Cs2SiTe4 (C2/m, monoclinic) by r2SCAN+rVV10 => elastic constant C44 2.8 GPa, elastic constant C55 8.5 GPa, elastic constant C66 3.1 GPa, elastic constant C15 1.9 GPa, elastic constant C25 0.3 GPa, elastic constant C35 -3.1 GPa
La3Co4Si4 (I-43m, cubic) by r²SCAN => elastic constant C11 206 GPa, elastic constant C12 53.5 GPa, elastic constant C44 57.7 GPa
SrBiCuSe3 (P21/m) by r2SCAN+rVV10 => elastic constant C11 66.4 GPa, elastic constant C12 35.2 GPa, elastic constant C13 35.6 GPa, elastic constant C22 104 GPa, elastic constant C23 24.1 GPa, elastic constant C33 81.6 GPa
YBiTe3 (P21/m, monoclinic) by r2SCAN+rVV10 => elastic constant C46 4.6 GPa